Calculated properties

compound  symmetry  method  shear modulus [GPa]  Young's modulus [GPa]
ZrMnCo4Zn2  R-3m  DFT (r2SCAN)  66  171
rhombohedral MoBO3  R-3c  r2SCAN+U  81  214
LiHfPtTl  F-43m  r2SCAN+rVV10  60  157
MoSe2  P-6m2  r2SCAN+rVV10  33  82